First-principles data

We ran MACE-MPA-0 (machine-learned potential) on Sc4RuNi2Zn (No. 166) and found that its lowest optical phonon at the zone centre (negative if imaginary) is 87.19 cm⁻¹.

When Ag2HgSnSe2Te2 (C2) is calculated with PBEsol, the lowest optical phonon at the zone centre (negative if imaginary) is 21.96 cm⁻¹.

We ran MACE-MPA-0 (machine-learned potential) on Sc5IrGa2 (No. 139) and found that its lowest optical phonon at the zone centre (negative if imaginary) is 29.02 cm⁻¹.

We ran HSE06 on Ba2RuZnN (No. 123) and found that its lowest optical phonon at the zone centre (negative if imaginary) is 26.62 cm⁻¹.

We ran HSE06 on ScCr2B6 (No. 191) and found that its lowest optical phonon at the zone centre (negative if imaginary) is 144.3 cm⁻¹.

When Li3YAs2 (P-3m1) is calculated with SevenNet-l3i5 (machine-learned potential), the lowest optical phonon at the zone centre (negative if imaginary) is 109.9 cm⁻¹.

We ran PBEsol on Rh4Zn3As (No. 139) and found that its lowest optical phonon at the zone centre (negative if imaginary) is 102.7 cm⁻¹.

When AgPt4Zn3 (No. 139) is calculated with MACE-MPA-0 (machine-learned potential), the lowest optical phonon at the zone centre (negative if imaginary) is 60.75 cm⁻¹.

We ran Stillinger-Weber (force field) on Zn2SeTe (No. 156) and found that its lowest optical phonon at the zone centre (negative if imaginary) is 25.03 cm⁻¹.

We ran SevenNet-l3i5 (machine-learned potential) on Sc3Ni2Si4 (No. 12) and found that its lowest optical phonon at the zone centre (negative if imaginary) is 106.5 cm⁻¹.

When ZrNiGe4 (P4/mmm) is calculated with PET-OMat-S (machine-learned potential), the lowest optical phonon at the zone centre (negative if imaginary) is 94.38 cm⁻¹.

When Hf2SiNi4Ge4 (No. 71) is calculated with PBEsol, the lowest optical phonon at the zone centre (negative if imaginary) is -90.67 cm⁻¹.

When Sc9Al3O2 (No. 164) is calculated with MACE-MPA-0 (machine-learned potential), the lowest optical phonon at the zone centre (negative if imaginary) is 75.27 cm⁻¹.

When MoCoGaC (No. 164) is calculated with PBEsol, the lowest optical phonon at the zone centre (negative if imaginary) is 73.93 cm⁻¹.

When Ti6IrS2 (No. 189) is calculated with PET-OMat-S (machine-learned potential), the lowest optical phonon at the zone centre (negative if imaginary) is 69.17 cm⁻¹.

When Ba2IrHgN (No. 123) is calculated with LDA, the lowest optical phonon at the zone centre (negative if imaginary) is 16.42 cm⁻¹.